{"formula": "uncoated rutile-phase SnO2(110)", "case": "ordered monolayer of the amine C4H11N (R-NH2 → RNH2*, R = butyl), coverage 4.66 molecules nm⁻², 2 per surface cell", "xc": "rev-vdW-DF2", "remark": "this kind of calculation missed its lab check; sensitive to the slab's thickness; not every molecule is bonded to the surface", "monolayer thickness (top atom of the uncoated surface to top atom of the molecules, excluding H) [Å]": 5.7}
{"formula": "clean MgO(100)", "case": "ordered monolayer of the sulfonic acid C4H10O3S (R-SO3H → RSO3* + H*, R = butyl, H* on a surface anion), coverage 3.25 molecules nm⁻², 2 per surface cell", "xc": "rev-vdW-DF2", "remark": "this kind of calculation missed its lab check", "monolayer thickness (top atom of the uncoated surface to top atom of the molecules, excluding H) [Å]": 5.9}